Calculated properties

Calculations on a 2D slab of WMoTe$_{4}$ [Pmn2$_{1}$, orthorhombic] (1-layer) with LDA (remark: doubtful: it includes the strain energy of another functional's geometry) yield an enthalpy of formation of -0.1 eV per atom. Calculations on the (100) surface of LiBiSeTe [Pmn2$_{1}$, orthorhombic] (4.4 Å thick film) with r2SCAN (remark: doubtful: it includes the strain energy of another functional's geometry) yield a surface energy γ of 0.1 J/m2. With r2SCAN+rVV10, we obtain for the (10$\bar{1}$0) surface of 2H-SiC [P6$_{3}$mc, hexagonal] (H-terminated 8.0 Å slab) an electron affinity of 1.8 eV. With PBEsol, we obtain for the Co$_\text{Fe}^{0}$ defect in MnFeCo$_{3}$Ni$_{3}$ [R$\bar{3}$m, rhombohedral] (supercell size: 32 atoms) an average displacement of first-nearest-neighbor atoms away from the defect site of -0.013 Å and a largest host-atom relaxation distance of 0.018 Å. With PET-OMAD-S (machine-learned potential), we obtain for AgAl3 [C2/m] an atomic volume of 16 Å³ per atom. Calculations on the Ta$_\text{i}^{0}$ defect in Li$_{3}$TaO$_{4}$ [Pmn2$_{1}$, orthorhombic] (vs. pure elements, 32 atoms/cell) with SevenNet-l3i5+D3(BJ) (machine-learned potential) yield a defect formation enthalpy ΔH$_{f}$ of 6.0 eV. With PBEsol, we obtain for ZrTi$_{4}$N$_{5}$ [C2/m, monoclinic] a density of states within about 0.4 eV of the Fermi energy of 0.407 states/eV per atom. Calculations on MoGeSi [I4mm, tetragonal] with WC yield a density of states within about 0.2 eV of the Fermi energy of 0.125 states/eV per atom.